DFT results

CaNa2O7P2 in No. 2, at 300 kelvin by r²SCAN → cubic forces at classical thermal displacements percent of harmonic 14, four phonon percent of heat carrying phonons scattering 22, tunnelling percent of conductivity 36
Cu2HgSnSe2S2 in Fmm2, at 300 K by r²SCAN → cubic forces at classical thermal displacements percent of harmonic 24, four phonon percent of heat carrying phonons scattering 33, tunnelling percent of conductivity 6
La2O7ScTa in No. 74, at 300 kelvin by r²SCAN → cubic forces at classical thermal displacements percent of harmonic 15, four phonon percent of heat carrying phonons scattering 14, tunnelling percent of conductivity 32
AlGa7Sb8 in No. 216, at 600 kelvin by r2SCAN+rVV10 → cubic forces at classical thermal displacements percent of harmonic 24, four phonon percent of heat carrying phonons scattering 32
CoS5U2 in No. 15, at 300 kelvin by r²SCAN → cubic forces at classical thermal displacements percent of harmonic 18, four phonon percent of heat carrying phonons scattering 16, tunnelling percent of conductivity 22
O3SeZn in No. 14, at 300 kelvin by r²SCAN → cubic forces at classical thermal displacements percent of harmonic 16, four phonon percent of heat carrying phonons scattering 14, tunnelling percent of conductivity 10
AlFO4S in No. 15, at 300 kelvin by r²SCAN → cubic forces at classical thermal displacements percent of harmonic 12, four phonon percent of heat carrying phonons scattering 21, tunnelling percent of conductivity 5
tetragonal TlSe in I4/mcm, at 300 K by r2SCAN+rVV10 → cubic forces at classical thermal displacements percent of harmonic 24, four phonon percent of heat carrying phonons scattering 33, tunnelling percent of conductivity 14